Pb8 S2 Se3 Te3 (Pmm2), uniaxially strained by +2% along [001] by PBEsol -> calculated band gap 0.62 eV
Al2 As3 Ga3 In1 N3 (P31m), fixed Al2InGa3N3P3 cell by LDA -> calculated band gap 0.00 eV
Ge2 Pt1 (Pnnm), [010]–[100] shear strain: +3% by PBEsol -> calculated band gap 0.00 eV; vs lab value: unstrained Ge2 Pt1 (Pnnm): band gap = 0 eV (metallic, no gap)
ordered Ga0.5Al0.5Sb (Cm), +2.4% biaxial strain parallel to (001), zero out-of-plane strain by r2SCAN -> calculated band gap 0.50 eV
Tl2Al2SSe3 (P3m1), -0.8% uniaxial strain along [1-100] by HSE06 -> calculated band gap 1.34 eV
Al1 Nb1 (Cmmm) by r2SCAN -> calculated band gap 0.00 eV
I3 P1 (R-3) by HSE06@PBE -> calculated band gap 2.65 eV
S2 V1, sheet, under an in-plane biaxial strain of +1.2% by PBEsol -> calculated band gap 0.00 eV
2H-SiC, uniaxially strained by -1.2% along [1-100] by GW (G0W0 from PBE) -> calculated band gap 3.01 eV; vs lab value: unstrained SiC (2H, P63mc): band gap = 3.2 eV
tetragonal WO3 (P4/ncc) by PBE0@PBE -> calculated band gap 3.43 eV; vs lab value: WO3 (P21/c): band gap = 2.7 eV (n-type)
ordered Ga0.5Al0.5As (P3m1) by LDA -> calculated band gap 0.74 eV
Hf1 Pd5 (F-43m), pressurized to 5 GPa by PBE -> calculated band gap 0.00 eV